CsPt2Si2 in I4/mmm
functional: DFT (r2SCAN)
formation energy from the elements: -0.54 eV/atom

MoAlSi in P3212
functional: DFT (r2SCAN)
net spin moment: 0.00 Bohr magnetons per atom

CdZn3(SeH)Se3Cl in P21/m
functional: HSE06+D3
formation energy from the elements: -0.74 eV/atom

Ra7Ba25O32 in Pm-3m
functional: DFT (r2SCAN)
E_b (hydrogenic donor): 1.0 meV
hydrogenic donor radius: 60.0 Å
static dielectric constant for point-charge screening: 120.1

Zr2TeO7 in P21/c, neutral vacancy on the O sublattice (V_O), oxygen chemical potential at its upper limit
functional: DFT (r2SCAN)
defect formation enthalpy ΔH_f: 1.60 eV

Ge2Nb9S6 in P-62m
functional: DFT (PBEsol)
formation energy from the elements: -0.90 eV/atom

Co3In6Te(310) slab in I4/mmm
functional: PET-MAD, on structures that it relaxed and DFT didn't
remark: on (310), C next to Co, O to In
dissociative adsorption barrier of gas-phase CO2 (MLIP, on MLIP-relaxed structures): 0.43 eV
energy barrier for CO2(ads) dissociation from a machine learning force field (MLFF), with structures optimised by the same model: 0.74 eV
MLIP transition-state energy for CO2 dissociation on MLIP-relaxed structures: 0.43 eV
MLIP energy of adjacent coadsorbed CO2 fragments (MLIP-relaxed structures): -0.18 eV

CaCu5 in P6/mmm
functional: DFT (r2SCAN)
net spin moment: 0.00 Bohr magnetons per atom

Cd3ZnSe4 in P-43m
functional: r²SCAN+rVV10
rigidity modulus: 17 GPa
Young's modulus of elasticity: 47 GPa

orthorhombic perovskite terbium cobaltite
functional: r²SCAN+U
ρ_calc: 8.58 g cm⁻³

Ti4VC4N in I4/m
functional: DFT (r2SCAN)
ρ_calc: 5.17 g cm⁻³
ΔE vs. competing phases: 52 meV per atom
cohesive energy E_c: 6.94 eV/atom
total density of states (TDOS) at E_F: 0.32 per eV per atom

dimanganese arsenide in P-43m
functional: DFT (r2SCAN)
net spin moment: 0.30 Bohr magnetons per atom

Ni5PtZn2 in P-4m2
functional: DFT (r2SCAN)
maximum local moment m_max: 0.80 μ_B
saturation magnetic polarisation J_s: 0.39 T
absolute spin polarisation at the Fermi level: 61 %
energy gain of the FM state over the most stable alternative spin configuration: 36 meV per magnetic atom

Ca23PbW7PoO48 in P1
functional: r²SCANh
V/N: 13.0 Å³/atom

LaLuB2O6 in P21/c
functional: DFT (r2SCAN)
V/N: 11.5 Å³/atom

Cu2Ge3O8 in C2/m
functional: r²SCAN+U+rVV10
V/N: 10.2 Å³/atom